{"compound": "ZrTiSe3Te", "space_group": "Pm", "system": "neutral Se vacancy (site 3 of 6), 24-atom cell, from the pure elements", "method": "rev-vdW-DF2", "remark": "doubtful: it includes the strain energy of another functional's geometry", "E_f [eV]": 3.34}
{"compound": "Mg3CdZn4S8", "space_group": "Cm", "system": "neutral S interstitial, 32-atom cell, from the pure elements", "method": "hybrid DFT (HSE06)", "remark": "doubtful: it includes the strain energy of another functional's geometry", "E_f [eV]": 1.85}
{"compound": "Hf₆Fe₅Ni", "space_group": "Immm", "system": "Hf_Fe⁰ (site 2 of 3), 24-atom simulation cell, with respect to the elemental phases", "method": "DFT (PBEsol)", "E_f [eV]": 2.69}
{"compound": "YRu₂Zn₂C", "space_group": "P4/mmm", "system": "Znᵢ⁰, 24-atom simulation cell, with respect to the elemental phases", "method": "DFT (r2SCAN)", "E_f [eV]": 2.55}
{"compound": "SrMg11Ni", "space_group": "C2/m", "system": "neutral Mg-on-Ni antisite, 52-atom cell, from the pure elements", "method": "MS0", "remark": "doubtful: it includes the strain energy of another functional's geometry", "E_f [eV]": 0.04}
{"compound": "HfTa3C4", "space_group": "I4/mmm", "system": "neutral Hf vacancy, 32-atom cell, from the pure elements", "method": "DFT (r2SCAN)", "E_f [eV]": 5.27}
{"compound": "Mg2BeCd3Te6", "space_group": "P3m1", "system": "neutral Te vacancy (site 6 of 6), 48-atom cell, from the pure elements", "method": "PET-OMat-S (machine-learned potential)", "E_f [eV]": 2.75}
{"compound": "Cd₂Zn₃S₂Se₃", "space_group": "Imm2", "system": "Znᵢ⁰, 30-atom simulation cell, with respect to the elemental phases", "method": "SevenNet-0 (machine-learned potential)", "E_f [eV]": 1.41}
{"compound": "Ti₆CSb₂", "space_group": "P6̄2m", "system": "Sbᵢ⁰, 27-atom simulation cell, with respect to the elemental phases", "method": "hybrid DFT (HSE06)", "remark": "doubtful: it includes the strain energy of another functional's geometry", "E_f [eV]": 0.72}
{"compound": "FeAl₂", "space_group": "Fd3̄m", "system": "V_Fe⁰, 24-atom cell, Al-rich growth conditions", "method": "MACE-MPA-0 (machine-learned potential)", "E_f [eV]": 0.06}
{"compound": "In3Al3P2As4", "space_group": "P3m1", "system": "neutral P-on-As antisite (site 4 of 4), 48-atom cell, from the pure elements", "method": "SevenNet-l3i5 (machine-learned potential)", "E_f [eV]": -0.25}
{"compound": "Mg₂MnI₆", "system": "V_Mn⁰ in a sheet, 36-atom simulation cell, with respect to the elemental phases", "method": "DFT (PBEsol)", "E_f [eV]": 2.15}
{"compound": "Mo₃Ru", "space_group": "Pm3̄n", "system": "Mo_Ru⁰, 32-atom cell, Ru-rich growth conditions", "method": "TM", "remark": "doubtful: it includes the strain energy of another functional's geometry", "E_f [eV]": 0.00}
{"compound": "MnVP₂O₈F₂", "space_group": "P1̄", "system": "Vac_O⁰ (site 1 of 4), 28-atom simulation cell, with respect to the elemental phases", "method": "hybrid DFT (HSE06)", "E_f [eV]": 0.95}
{"compound": "ordered In₀.₂₅Ga₀.₇₅S", "space_group": "R3m", "system": "V_S⁰ (site 2 of 4), 32-atom simulation cell, with respect to the elemental phases", "method": "r²SCAN+D3(BJ)-ATM", "E_f [eV]": 2.22}
{"compound": "Pt₂CuAl₃", "space_group": "P4̄m2", "system": "Al_Pt⁰ (next to 6 Al and 2 Cu), 24-atom simulation cell, with respect to the elemental phases", "method": "hybrid DFT (HSE06)", "remark": "doubtful: it includes the strain energy of another functional's geometry", "E_f [eV]": 2.57}
{"compound": "TaAu5", "space_group": "P4/mmm", "system": "neutral Au vacancy (site 3 of 3), 24-atom cell, Au-rich", "method": "r²SCAN+SOC", "remark": "doubtful: it includes the strain energy of another functional's geometry", "E_f [eV]": 1.77}
{"compound": "InAl₇PAs₇", "space_group": "Cm", "system": "Hᵢ⁰, 32-atom simulation cell, with respect to the elemental phases", "method": "DFT (PBEsol)", "E_f [eV]": 1.65}
{"compound": "La₂Zn₂Al₃", "space_group": "P2₁/m", "system": "V_Zn⁰, 28-atom simulation cell, with respect to the elemental phases", "method": "r²SCAN+SOC", "E_f [eV]": 1.47}
{"compound": "Hf₃GaN₂", "space_group": "P6₃/mmc", "system": "Cᵢ⁰, 48-atom simulation cell, with respect to the elemental phases", "method": "DFT (r2SCAN)", "E_f [eV]": 2.06}
{"compound": "Sc₄Al₃N₇", "space_group": "Cm", "system": "V_Al⁰ (site 1 of 3), 42-atom simulation cell, with respect to the elemental phases", "method": "hybrid DFT (HSE06)", "remark": "doubtful: it includes the strain energy of another functional's geometry", "E_f [eV]": 9.25}
{"compound": "CaAu₂GaAl", "space_group": "P4/nmm", "system": "V_Al⁰, 30-atom simulation cell, with respect to the elemental phases", "method": "hybrid DFT (HSE06)", "remark": "doubtful: it includes the strain energy of another functional's geometry", "E_f [eV]": 1.71}
{"compound": "Rh2CuAl8", "space_group": "C2/m", "system": "neutral Cu-on-Rh antisite, 33-atom cell, from the pure elements", "method": "vdW-DF2", "remark": "doubtful: it includes the strain energy of another functional's geometry", "E_f [eV]": 1.92}
{"compound": "PtCu₃Al", "space_group": "R3m", "system": "V_Cu⁰ (next to 3 Al, 6 Cu and 3 Pt), 35-atom simulation cell, with respect to the elemental phases", "method": "WC", "remark": "doubtful: it includes the strain energy of another functional's geometry", "E_f [eV]": 1.26}